Formula & Case & Functional & Remark & Core-level Ga 2p3/2 binding energy (from the vacuum level of the adsorbate-free surface, calibrated to one measured line) [eV] \\
\hline
hydroxylated β-Ga2O3(010), with 5.8 terminal OH and 5.8 bridging OH per nm² & surface Ga atom (bonded to 4 O, and to N of the adsorbate; 1.9 Å below the adsorbate-free surface's top heavy atom) beside the adsorbed product of the step OH* + NH3 → NH2* + H2O, coverage 0.73 per nm² & r2SCAN ΔSCF on r2SCAN+rVV10 geometries & its lab check passed, but had no case like this; its calibration, in a metal, may not carry over; the product may have lower forms & 1122.52 \\